* CaB2O4 [P21]: HSE06 calculated bandgap 8.39 eV
* ordered Sn0.75Ge0.25O2 [Immm]: r2SCAN calculated bandgap 1.72 eV
* Mg2Hf2(CN2)3N2 [R-3m]: HSE06 calculated bandgap 3.76 eV
* Sr4Ag2HgCd3V6O24 [P1]: r2SCAN calculated bandgap 2.31 eV
* BaY4Si5O17 [P21/m]: HSE06 calculated bandgap 6.65 eV
* (SF3)(BF4) [Cmc21]: HSE06 calculated bandgap 7.73 eV
* ZnInGaSnP4 [I-4]: HSE06+D3 calculated bandgap 2.04 eV
* NaMgCdAlTe4 [I-4]: HSE06 calculated bandgap 2.50 eV